gas-phase dissociation Ir(Me-amd)(C2H4) → Ir(C2H4) + Me-amd, Me-amd: N,N'-dimethylacetamidinato by ωB97M-V//ωB97X-D3(BJ) (remark: not checked against measurements) → D_0 3.59 eV
bare Cu(111) surface, reaction [C4H9S]* + HfCp(NMe2)3 → NMe2* + [C4H9S]Hf(C5H5)(NMe2)2* (HfCp(NMe2)3 = (cyclopentadienyl)tris(dimethylamido)hafnium) at a full inhibitor layer of diethyl sulfide (bound by Et2S → C4H9S* + ½ H2; 2.7 per nm²), 1.48 nm² cell, gas at 10 Pa by transition-state theory on rev-vdW-DF2//r2SCAN+rVV10 (remark: not checked against measurements; an unconfirmed saddle; the product can fall back, so it assumes a further step that takes 1 s; with estimated vibrations) → base-10 logarithm of the per-site net rate in s⁻¹ at 150 °C, assuming no competing reactions -28.1, base-10 logarithm of the per-site net rate in s⁻¹ at 250 °C, assuming no competing reactions -25.7, base-10 logarithm of the per-site net rate in s⁻¹ at 350 °C, assuming no competing reactions -24.1